Simulation summary

1. Zr₂PtNi₂ intermetallic (P4/mbm): LDA mean density of states in a window of roughly ±0.4 eV centred on E_F 0.681 states/eV per atom
2. zirconium indium nitride Zr₄In₂N (I4₁/amd), (001) slab, 13.8 Å film: LDA mean density of states in a window of roughly ±0.2 eV centred on E_F 0.720 states/eV per atom
3. tin germanide Sn₃Ge₂ (I4̄m2): LDA mean density of states in a window of roughly ±0.4 eV centred on E_F 0.088 states/eV per atom
4. monoclinic gallium(III) sulfide (Cc), Hf_Ga defect (site 2 of 2), 1 in 12: r2SCAN substitution energy -0.37 eV
5. Ba₂Cu₄Zn₅ intermetallic (C2/m), (100) slab, 15.3 Å film: HSE06 calculated band gap 0.00 eV
6. tantalum aluminum silicide Ta₅AlSi₂ (I4/mcm), V_Ta× defect (11-fold site), 32-atom cell: r2SCAN average outward displacement of the defect's nearest neighbors -0.036 angstrom, largest host-atom relaxation distance 0.219 angstrom
7. Pd₃NiGa₄ intermetallic (R3): PBEsol formation enthalpy -0.61 eV per atom
8. MnFe3Al4 (P4/mmm), Cr substituting for Fe (site 2 of 2), 1 in 12: r2SCAN (remark: doubtful: the cells may be in different spin or electronic states, so their differences needn't come from the stated change) mean density of states in a window of roughly ±0.4 eV centred on E_F 0.518 states/eV per atom, near-E_F spin polarization -34.08 %, net spin magnetic moment per cell 23.8 μ_B, largest atomic spin magnetic moment 3.236 μ_B
9. IrRhCoAl3 (P4mm): r2SCAN V/N 12.7 Å^3/atom
10. CuSn₂ intermetallic (Pnma), (100) slab, 8.0 Å film: HSEsol calculated band gap 0.00 eV
11. Mg2YPd5 (I4/mmm), Zn substituting for Mg, 1 in 8: SevenNet-0 (machine-learned potential) substitution energy 0.31 eV
12. indium aluminum arsenide InAlAs₂ (Amm2), Sn_In defect (8-fold site), 1 in 12: MACE-MPA-0 (machine-learned potential) substitution energy -0.35 eV